Computed values

formula	case	method	remark	result
hydroxylated α-Al2O3(1-102), with 4.1 terminal OH and 4.1 bridging OH per nm²	surface Al atom (bonded to 5 O, and to Br of the adsorbate; 1.6 Å below the adsorbate-free surface's top heavy atom) beside reacted HBr (split into Br (on Al) and H (on O)), coverage 0.82 per nm²	HSE06 ΔSCF on r2SCAN+rVV10 geometries	its lab check passed, but had no case like this; other products may be lower	ΔBE(Al 2p3/2) vs. the substrate peak 0.38 eV
bare AlN(10-10)	surface Al atom (bonded to 3 N, and to Co of the adsorbate; level with the adsorbate-free surface's top heavy atom) beside intact adsorbed CoCp(CO)2, coverage 1.08 per nm²	r2SCAN ΔSCF on r2SCAN+rVV10 geometries	its lab check passed, but had no case like this	ΔBE(Al 2p3/2) vs. the substrate peak 0.26 eV; Al 2p3/2 core-level shift excluding final-state screening, relative to the same line of the substrate 0.46 eV; final-state contribution to the Al 2p3/2 core-level shift relative to the substrate peak -0.20 eV